Computed values

interstitial F in a stack of monoclinic HfO2(010) sandwiched between TiN(001) electrodes, interface #1, 2.0 Å from the electrode's outermost atomic layer, 9.4×10¹³/cm²; DFT (PBEsol) (remark: one site in one model; the defect moves or rebonds away from this site; includes another atom's leaving its site; includes a wider rearrangement of the stack; not checked against measurements); defect formation energy for electrons exchanged with the electrode Fermi level, with respect to F2 molecules -4.95 eV
substitutional Al at the Hf site in amorphous HfO2 between two Pt(111) electrodes, amorphous HfO2 region, 3.1 Å away from the last atomic plane of the electrode at interface 1, bonded to 6×O, 9.9×10¹³ cm⁻²; HSE06 hybrid DFT (remark: one site in one model; run without spin; a hybrid's energy for a metal is a doubtful reference; not checked against measurements); E_f at the electrode Fermi level, relative to fcc Al and hcp Hf 2.39 eV
N vacancy in a TiN(001)/amorphous ZrO2/TiN(001) stack with 5.2 more O per nm², 4.3 Å deep in the electrode from interface 1, site with 6 Ti nearest neighbours, areal density 8.6×10¹³ cm⁻²; LAK (remark: one site in one model; not checked against measurements); defect formation energy for electrons exchanged with the electrode Fermi level, with respect to N2 molecules 3.05 eV
Al on Ru's site in a stack of amorphous SiO2 between Ru(0001) electrodes with 1.1 more O per nm², in the electrode's outer plane at interface 1, at a site bonded to 1 O + 9 Ru, 10.5×10¹³ per cm²; DFT (PBEsol) (remark: one site in one model; not checked against measurements); E_f at the electrode Fermi level, relative to fcc Al and hcp Ru -1.63 eV
V_O in Pt(111)/a-SiO2/Pt(111), 1.5 Å from the outermost electrode layer at interface 1, site with 2 Pt + 1 Si nearest neighbours, areal density 9.9×10¹³ cm⁻²; HSE06 hybrid DFT (remark: one site in one model; includes a wider rearrangement of the stack; run without spin; not checked against measurements); defect formation energy for electrons exchanged with the electrode Fermi level, with respect to O2 molecules 1.59 eV; E_scav(O), this site → interstitial in the electrode interior (negative = exothermic) 2.27 eV; ΔE for O transfer from this site to the nearest interface (negative = exothermic) 0.18 eV
Cl on O's site in a stack of orthorhombic Hf0.5Zr0.5O2 between TiN(111) electrodes with 5.6 more O per nm², 1.6 Å from the electrode's outer plane at interface 2, at a site bonded to 3 Ti + 1 Zr, 6.3×10¹³ per cm²; r2SCAN meta-GGA (remark: one site in one model; not checked against measurements); defect formation energy, EF set by the metal electrode, μ from the total energies of the Cl2 and O2 molecules 4.28 eV
substitutional Si at the Hf site in an amorphous HfO2 stack between TaN(001) electrodes, 2.4 Å from the outermost electrode layer at interface 1, site with 1 N + 6 O nearest neighbours, areal density 8.0×10¹³ cm⁻²; HSE06 hybrid DFT (remark: one site in one model; includes a wider rearrangement of the stack; a hybrid's energy for a metal is a doubtful reference; not checked against measurements); formation energy with electrons exchanged at the electrode Fermi level and atoms exchanged with silicon and hcp hafnium 2.85 eV
interstitial O in a stack of monoclinic HfO2(010) between W(110) electrodes with 5.6 more O per nm², 3.5 Å into the electrode, measured from interface 1, 9.4×10¹³/cm²; LAK (remark: one site in one model; includes a wider rearrangement of the stack; not checked against measurements); defect formation energy for electrons exchanged with the electrode Fermi level, with respect to O2 molecules 0.65 eV
Al on Hf's site in a stack of monoclinic HfO2(010) between Mo(110) electrodes, 2.9 Å from the electrode's outer plane at interface 1, at a site bonded to 1 Mo + 5 O, 9.4×10¹³ per cm²; r2SCAN meta-GGA (remark: one site in one model; includes another atom's leaving its site; not checked against measurements); E_f at the electrode Fermi level, relative to fcc Al and hcp Hf 1.39 eV
substitutional Al at the Hf site in an amorphous HfO2 stack between Ti3AlC(001) electrodes, 2.9 Å from the outermost electrode layer at interface 1, site with 1 Al + 5 O nearest neighbours, areal density 7.2×10¹³ cm⁻²; r2SCAN meta-GGA (remark: one site in one model; includes a wider rearrangement of the stack; not checked against measurements); E_f at the electrode Fermi level, relative to fcc Al and hcp Hf 1.26 eV
C on O's site in a stack of orthorhombic Hf0.5Zr0.5O2 between W(001) electrodes, in the electrode's outer plane at interface 1, at a site bonded to 2 Hf + 1 W, 7.5×10¹³ per cm²; DFT (PBEsol) (remark: one site in one model; the defect moves or rebonds away from this site; not checked against measurements); ΔE_form (Fermi level of the electrode, bulk graphite and O2 molecule references) 3.74 eV
interstitial C in an amorphous Al2O3 stack with Mo(110) electrodes on both sides and 6.2 extra O per nm², interface 1, outermost electrode plane, sheet density 8.9×10¹³ cm⁻²; HSE06 hybrid DFT (remark: one site in one model; not checked against measurements); formation energy at the electrode's Fermi level (against graphite) -0.35 eV
interstitial O atom in a stack of amorphous SiO2 between two Mo(110) electrodes, with 1.8 excess O atoms per nm², interface #2, 1.4 Å from the electrode's outermost atomic layer, 8.9×10¹³/cm²; HSE06 hybrid DFT (remark: one site in one model; includes a wider rearrangement of the stack; not checked against measurements); defect formation energy for electrons exchanged with the electrode Fermi level, with respect to O2 molecules -4.05 eV
O on N's site in a stack of amorphous Ta2O5 between TiN(001) electrodes, 4.2 Å inside the electrode from interface 1, at a site bonded to 6 Ti, 8.6×10¹³ per cm²; r2SCAN meta-GGA (remark: one site in one model; not checked against measurements); defect formation energy, EF set by the metal electrode, μ from the total energies of the O2 and N2 molecules -1.76 eV
La on Al's site in a stack of amorphous Al2O3 between TiN(001) electrodes, 3.0 Å from the electrode's outer plane at interface 1, at a site bonded to 4 O, 8.6×10¹³ per cm²; DFT (PBEsol) (remark: one site in one model; includes a wider rearrangement of the stack; not checked against measurements); formation energy at the electrode's Fermi level (against double hcp La and fcc Al) -0.70 eV